{"compound": "crystalline W₃VN₄ in contact with ZrO₂, with 2 O/nm² at the interface", "method": "r²SCAN with HSE06 band edges", "remark": "a learned potential made the glass; doubtful", "Schottky barrier height for holes [eV]": 3.932}